First-principles data

Q: What does r²SCAN give for SrGa2S4 in Fddd?
A: The elastic constant C44 is 17.9 GPa, the elastic constant C55 is 21.2 GPa and the elastic constant C66 is 32.7 GPa.

Task: estimate the r2SCAN+rVV10 result for Bi2 Ca1 Rh1 in P4/nmm.
Answer: partial DOS of Ca 3d states at E_F per eV and Ca atom 0.30, partial DOS of Rh 4d states at E_F per eV and Rh atom 0.66, partial DOS of Bi 6s states at E_F per eV and Bi atom 0.025 and partial DOS of Bi 6p states at E_F per eV and Bi atom 0.46